First-principles data

HSE predicts that the neutral nitrogen interstitial (N_i) in Ag3Yb5 (Fmmm) (32-atom cell, Yb-rich) (remark: doubtful: it includes the strain energy of another functional's geometry) has a ΔEf of -1.41 eV.